monoclinic HfSeTe (space group P2<sub>1</sub>/m) by HSE06+D3(BJ) (remark: doubtful: it includes the strain energy of another functional's geometry) -> enthalpy of formation -1.23 eV/atom
monoclinic LaBiO<sub>3</sub> (space group C2/m) by r²SCAN -> enthalpy of formation -2.46 eV/atom
monoclinic TaMnAu<sub>6</sub> (space group C2/m) by LDA (remark: doubtful: it includes the strain energy of another functional's geometry) -> enthalpy of formation 0.05 eV/atom
tetragonal Pt<sub>5</sub>NiZn<sub>4</sub> (space group P4/mmm) by PBEsol -> enthalpy of formation -0.42 eV/atom
orthorhombic PdLi<sub>4</sub> (space group Immm) by PBEsol -> enthalpy of formation -0.19 eV/atom
rhombohedral Y<sub>2</sub>Hf<sub>2</sub>Ir<sub>3</sub> (space group R-3m) by PBEsol -> enthalpy of formation -0.87 eV/atom
VMnFeSn (space group F-43m) by MS-PBEl -> enthalpy of formation -0.10 eV/atom
Y3Ga2SnGe (space group Cm) by PBEsol -> enthalpy of formation -0.78 eV/atom
trigonal MnScSb<sub>2</sub> (space group P-3m1) by AM05 (remark: doubtful: it includes the strain energy of another functional's geometry) -> enthalpy of formation -0.37 eV/atom
orthorhombic Pt<sub>10</sub>PbSi (space group Pmmm) by LDA (remark: doubtful: it includes the strain energy of another functional's geometry) -> enthalpy of formation -0.10 eV/atom
monoclinic Ga<sub>5</sub>Al<sub>3</sub>P<sub>5</sub>As<sub>3</sub> (space group Pm) by PBEsol -> enthalpy of formation -0.24 eV/atom
rhombohedral Rb<sub>4</sub>HgP<sub>2</sub> (space group R-3m) by PBEsol -> enthalpy of formation -0.35 eV/atom
orthorhombic Ni<sub>3</sub>Cu<sub>2</sub>Zn<sub>3</sub> (space group Immm) by SevenNet-l3i5 (machine-learned potential) -> enthalpy of formation -0.18 eV/atom
Ti2RuNiAs2 (space group I-42d) by r²SCAN -> enthalpy of formation -0.82 eV/atom
tetragonal NbAgGe<sub>2</sub> (space group P4/nmm) by LAK -> enthalpy of formation -0.05 eV/atom
cubic TaIr (space group Pm-3m) by RPA@r²SCAN -> enthalpy of formation -0.28 eV/atom
orthorhombic Ti<sub>4</sub>PtNiAl<sub>6</sub> (space group Imm2) by vdW-DF-cx (remark: doubtful: it includes the strain energy of another functional's geometry) -> enthalpy of formation -0.54 eV/atom
AuAg2SnBi (space group P3m1) by MACE-MPA-0 (machine-learned potential) -> enthalpy of formation 0.11 eV/atom
tetragonal TaNi<sub>6</sub>Cd (space group P4/mmm) by PBEsol -> enthalpy of formation -0.19 eV/atom
cubic Sn<sub>3</sub>ZrO (space group Pm-3m) by r²SCAN -> enthalpy of formation -0.35 eV/atom
orthorhombic NbCuAl (space group Imma) by r²SCAN+rVV10 -> enthalpy of formation -0.36 eV/atom
hexagonal Na<sub>4</sub>SrCO (space group P-6m2) by PBEsol -> enthalpy of formation 0.13 eV/atom
hexagonal Ca<sub>4</sub>Nb<sub>2</sub>O<sub>9</sub> (space group P6<sub>3</sub>/m) by r²SCAN -> enthalpy of formation -3.27 eV/atom
cubic Ba<sub>2</sub>IrPtS<sub>6</sub> (space group Fm-3m) by MACE-MPA-0 (machine-learned potential) -> enthalpy of formation -0.69 eV/atom